{"formula": "α-cristobalite SiO2(101) surface with 4.9 single silanol groups per nm²", "case": "band of the bend of OH bonded to Si (mixed with the Si-O stretch of OH bonded to Si; 2 modes per cell) at the reacting site after the step O-HfI3* + H2O → O-HfI2(OH)* + HI (earlier: HfI4 binds at O-H and loses I as HI), cell covering 1.6 square nanometres", "xc": "r2SCAN+rVV10", "remark": "such values missed their lab check in r2SCAN+rVV10; the product may have lower forms", "harmonic wavenumber of the band's lowest mode [cm-1]": 865, "harmonic wavenumber of the band's highest mode [cm-1]": 882, "harmonic wavenumber (as seen by a field normal to the surface) [cm-1]": 875, "harmonic wavenumber (as seen by a field parallel to the surface) [cm-1]": 882}